DFT results

Calculations on TiIrBi (F$\bar{4}$3m) with vdW-DF3-opt2 yield a lowest zone-center optical phonon frequency (negative if imaginary) of 162.7 cm⁻¹.